First-principles data

Task: estimate the HSE06 result for the neutral oxygen vacancy (V_{O}) (site 2 of 4) in orthorhombic Cd2BiAsO6 (space group Cmc2_1) (40-atom cell, from the pure elements) (remark: doubtful: it includes the strain energy of another functional's geometry).
Answer: E_f 2.27 eV

Q: What does r²SCAN+SOC give for a neutral arsenic antisite on the copper site (As_{Cu}) in hexagonal BaCuAs (space group P6_3/mmc) (24-atom cell, from the pure elements) (remark: doubtful: it includes the strain energy of another functional's geometry)?
A: The E_f is 0.01 eV.